First-principles data

r2SCAN gives the Sc–C complex (Sc$_\text{Si}$–C$_\text{i}$) in 4H-SiC (4H polytype, charge 0, Cs symmetry, local vibrational mode: the only one, mainly a stretch of C-C) a harmonic isotope shift ν(¹³C) − ν(¹²C) for substitution of the defect C atom of -34.7 1/cm and a harmonic isotopic shift Δν relative to ¹²C on ¹³C labeling of a single site 1.30 Å from the C of the defect of -29.5 1/cm.